Calculated properties

DD-r2SCANH predicts that P incorporated on the Se sublattice in Ag₃NO₃Se (space group R3c, No. 161) (1 in 4) has a theoretical energy of the lowest unoccupied state relative to the highest occupied state of 0.000 eV, a total magnetic moment per cell of 1 μB and a highest spin moment of any atom of 0.318 μB.